Simulation summary

We ran HISS on a nanosheet of triclinic CuS2C2O6F6 (P-1, triclinic) (2 layers) and found that its direction-averaged hole mass mh (harmonic mean) is 1.902 m_0 and its maximum site-projected spin moment is 0.851 μ_B.
We ran DFT (PBEsol) on orthorhombic InTiF5 (Imm2, orthorhombic) (remark: doubtful) and found that its direction-averaged hole mass mh (harmonic mean) is 0.871 m_0.
We ran r2SCAN+rVV10 on Cd2Ge2P3As (C2) and found that its direction-averaged hole mass mh (harmonic mean) is 0.153 m_0.
We ran DFT (LDA) on monoclinic Mo5Se8Te2 (Cm, monoclinic) and found that its direction-averaged hole mass mh (harmonic mean) is 0.993 m_0.
When orthorhombic SnZrS3 (Pnma, orthorhombic) is calculated with DFT (PBEsol), the direction-averaged hole mass mh (harmonic mean) is 0.636 m_0.
When monoclinic TiRuO3 (P2_1/m, monoclinic) is calculated with SOGGA (remark: doubtful), the direction-averaged hole mass mh (harmonic mean) is 6.300 m_0.
We ran vdW-DF3-opt1 on Cs4BeP2 (R-3m) and found that its direction-averaged hole mass mh (harmonic mean) is 1.060 m_0.
We ran TM on monoclinic Ca2Ag3AuGe2S4Se4 (P2, monoclinic) and found that its direction-averaged hole mass mh (harmonic mean) is 0.551 m_0.
When tetragonal Ag2TlInS4 (I-4, tetragonal) is calculated with M06-SX, the direction-averaged hole mass mh (harmonic mean) is 0.330 m_0.
We ran DFT (r2SCAN) on monoclinic GaAlBAs2P (C2, monoclinic) and found that its direction-averaged hole mass mh (harmonic mean) is 0.235 m_0 and its enthalpy of mixing ΔH_mix from the Imm2 end members GaAlBP3 and GaAlBAs3 is 9.351 meV per atom.
We ran DFT (r2SCAN) on triclinic Al5InGa6O18 (P1, triclinic) (remark: doubtful) and found that its direction-averaged hole mass mh (harmonic mean) is 4.648 m_0.
When rhombohedral Sb6TeO12 (R-3, rhombohedral) is calculated with r2SCAN+D3(BJ) (remark: doubtful), the direction-averaged hole mass mh (harmonic mean) is 1.857 m_0.
When a sheet of HfPt2S6 (R-3) (1 layer) is calculated with rVV10, the direction-averaged hole mass mh (harmonic mean) is 2.478 m_0.
We ran DFT (r2SCAN) on orthorhombic Cs2AlH3F2 (Amm2, orthorhombic) (remark: doubtful) and found that its direction-averaged hole mass mh (harmonic mean) is 3.706 m_0.
We ran mTASK on monoclinic InSbS (C2/m, monoclinic) and found that its direction-averaged hole mass mh (harmonic mean) is 0.673 m_0.
When orthorhombic CsMgAgS2 (Cmme, orthorhombic) is calculated with r2SCAN-L (remark: doubtful), the direction-averaged hole mass mh (harmonic mean) is 0.830 m_0.